amorphous MoO3 with 4.1 OH per nm² (a model of molybdenum's native oxide), carrying the product of O-H* + Ru(dmpd)2 → O-Ru(dmpd)* + Hdmpd, H2 adsorbed, 1.46 nm² of surface per supercell
functional: r²SCAN+rVV10
remark: one patch of a glass that a learned potential made; the precursor's own reaction is doubtful
change in the cell's dipole moment on adsorption (positive if its positive end points outward): 0.00 e Å
zero-point correction to the adsorption energy: 0.08 eV
harmonic entropy of adsorption (250 °C, 1 bar): -86 J/(mol K)

NH2-covered SiO2(101) in the α-cristobalite phase with an areal density of 4.9 NH2/nm², bis(cyclopentadienyl)ruthenium adsorbed, 1.63 nm² of surface per supercell
functional: r²SCAN+rVV10
remark: the slab has a lower form; the surface is metastable, as it has a lower form
change in the cell's dipole moment on adsorption (positive if its positive end points outward): -0.05 e Å
zero-point correction to the adsorption energy: 0.04 eV
harmonic entropy of adsorption (250 °C, 1 bar): -162 J/(mol K)

bare Cu(100), RuO4 adsorbed, 1.01 nm² cell
functional: r²SCAN+rVV10
change in the cell's dipole moment on adsorption (positive if its positive end points outward): -0.37 e Å
change in work function on adsorption: 0.60 eV
zero-point correction to the adsorption energy: -0.05 eV
harmonic entropy of adsorption (250 °C, 1 bar): -154 J/(mol K)

clean NiAl(110) surface, tricarbonyl(2,3-dimethylbutadiene)ruthenium adsorbed, 0.92 nm² of surface per supercell
functional: r²SCAN+rVV10
remark: the adsorbed molecule has a nearly broken bond
change in the cell's dipole moment on adsorption (positive if its positive end points outward): 0.68 e Å
change in work function on adsorption: -1.33 eV
zero-point correction to the adsorption energy: -0.01 eV
harmonic entropy of adsorption (250 °C, 1 bar): -230 J/(mol K)

amorphous Si3N4 with 4.3×10¹⁴ cm⁻² NH2 and 4.3×10¹⁴ cm⁻² NH, H2 adsorbed on a full inhibitor layer of butyltrihydroxysilane (bound by Si(nBu)(OH)3 + NH2* → SiC4H11O3* + NH3; 3.4 per nm²), 1.16 nm² of surface per supercell
functional: r²SCAN+rVV10
remark: one patch of a glass that a learned potential made; the slab has a lower form
change in the cell's dipole moment on adsorption (positive if its positive end points outward): 0.02 e Å
zero-point correction to the adsorption energy: 0.07 eV
harmonic entropy of adsorption (250 °C, 1 bar): -85 J/(mol K)

Ru(0001), with a full layer of H in fcc hollows, tricarbonyl(2,3-dimethylbutadiene)ruthenium adsorbed, 1.01 nm² cell
functional: r²SCAN+rVV10
change in the cell's dipole moment on adsorption (positive if its positive end points outward): -0.27 e Å
change in work function on adsorption: 0.49 eV
zero-point correction to the adsorption energy: -0.01 eV
harmonic entropy of adsorption (250 °C, 1 bar): -182 J/(mol K)

AlN(0001), with NH2 on three in four of the top Al atoms and NH3 on the rest, carrying the product of Mo(cht)(CO)3 → Mo(cht)(CO)2* + CO, H2 adsorbed, 1.00 nm² cell
functional: r²SCAN+rVV10
remark: the polar slab has an unscreened field
change in the cell's dipole moment on adsorption (positive if its positive end points outward): 0.00 e Å
zero-point correction to the adsorption energy: 0.05 eV
harmonic entropy of adsorption (250 °C, 1 bar): -64 J/(mol K)

TiN(111) fully covered by NH groups sitting where the next N atoms would be, MoF6 adsorbed, 0.93 nm² of surface per supercell
functional: r²SCAN+rVV10
remark: crowded by its periodic images; the adsorbed molecule is an ion
change in the cell's dipole moment on adsorption (positive if its positive end points outward): -1.65 e Å
change in work function on adsorption: 3.21 eV
zero-point correction to the adsorption energy: -0.02 eV
harmonic entropy of adsorption (250 °C, 1 bar): -135 J/(mol K)

hydrogen-terminated silicon (110) surface with one H atom on each topmost Si, Si3H8 adsorbed, 1.25 nm² of surface per supercell
functional: r²SCAN+rVV10
change in the cell's dipole moment on adsorption (positive if its positive end points outward): -0.01 e Å
zero-point correction to the adsorption energy: 0.02 eV
harmonic entropy of adsorption (250 °C, 1 bar): -155 J/(mol K)

monoclinic HfO2(001) (aminated, bridging NH2: 3.8 nm⁻², bridging OH: 3.8 nm⁻²), tetrakis(dimethylamido)hafnium adsorbed, 1.06 nm² of surface per supercell
functional: r²SCAN+rVV10
remark: crowded by its periodic images; the slab has a lower form
change in the cell's dipole moment on adsorption (positive if its positive end points outward): -0.02 e Å
zero-point correction to the adsorption energy: 0.17 eV
harmonic entropy of adsorption (250 °C, 1 bar): -307 J/(mol K)

hydroxylated monoclinic ZrO2(-111), with 4.5 bridging OH per nm², tris(acetylacetonato)ruthenium adsorbed, 1.33 nm² cell
functional: r²SCAN+rVV10
remark: a lower, reacted state exists
change in the cell's dipole moment on adsorption (positive if its positive end points outward): 0.34 e Å
zero-point correction to the adsorption energy: 0.04 eV
harmonic entropy of adsorption (250 °C, 1 bar): -245 J/(mol K)